Calculated properties

When the aqueous species MoO3(C6H4NO2)(OH)²⁻ (distorted octahedral, singlet, ligand bound by 1 carboxyl O and 1 ring N; ligand, in any protonation state: picolinate) is calculated with ωB97M-V/SMD//B3LYP-D4 with no outer waters, the Wiberg bond order from Mo to the ligand's carboxyl O is 0.24, the Wiberg bond order from Mo to the ligand's ring N is 0.20, the lowest Wiberg bond order from Mo to oxo is 1.41, the highest Wiberg bond order from Mo to oxo is 1.48 and the Wiberg bond order from Mo to hydroxide is 0.47.
We ran ωB97M-V/SMD//B3LYP-D4 with no outer waters on aqueous-phase [MoO2(C4H5O6)(OH)(H2O)] (distorted octahedral, singlet, ligand bound by 1 alcohol OH and 1 carboxyl O, protonated at alcohol O, carboxyl O and coordinated alcohol O; ligand, in any protonation state: L-tartrate) and found that its Wiberg bond order from Mo to the ligand's carboxyl O is 0.48, its Wiberg bond order from Mo to the ligand's alcohol OH is 0.17, its lowest Wiberg bond order from Mo to oxo is 1.76, its highest Wiberg bond order from Mo to oxo is 1.77, its Wiberg bond order from Mo to hydroxide is 0.81 and its Wiberg bond order from Mo to water is 0.19.